First-principles data

* HfTaZn4 (F-43m): DFT-r2SCAN average Hf Bader charge 1.30 e, average Ta Bader charge 0.38 e, average Zn Bader charge -0.42 e
* Sn2Te3 (Pnma): r2SCAN+rVV10 average Sn Bader charge 0.70 e, average Te Bader charge -0.47 e
* Sr2RuCuN (P4/mmm): DFT-r2SCAN average Sr Bader charge 1.35 e, average Ru Bader charge -0.33 e, average Cu Bader charge -0.95 e, average N Bader charge -1.42 e
* Sc4PdCu2Zn (R-3m): DFT-r2SCAN average Sc Bader charge 1.51 e, average Pd Bader charge -1.94 e, average Cu Bader charge -1.38 e, average Zn Bader charge -1.35 e